Computed values

formula, symmetry, method, result
Cd2HgSTe2, P3m1, DFT (r2SCAN), lattice parameter a 4.485 angstrom; cell length c 10.98 angstrom; density 6.190 g/cm^3; average nearest-neighbor distance 2.694 angstrom
trigonal AsBaBeH, "P3m1, trigonal", DFT (r2SCAN), εs 14.0
tetragonal scandium zirconium tantalum silicide (ScZr4TaSi4), "P4/m, tetragonal", MS1, atomic volume 18.2 Å^3/atom
monoclinic Cs3La3S5Te, "Cm, monoclinic", DFT (PBEsol), average high-frequency dielectric constant 5.252; long-wavelength index of refraction (isotropic average) 2.292